Computed values

- hafnium diboride (P6/mmm), bismuth diffusion via vacancies, on the Hf sublattice, in a pair with one Hf vacancy: RPBE on r2SCAN geometries (remark: not checked against measurements; may not be converged with the cell's size) solute-vacancy binding energy (positive if they attract) 0.45 eV